Calculated properties

When SnMgO<sub>2</sub> (Imma, No. 74) (chemically ordered, Imm2) is calculated with DFT-PBE, the total-energy difference E − E(ordered Imma) is -0.002 meV/atom.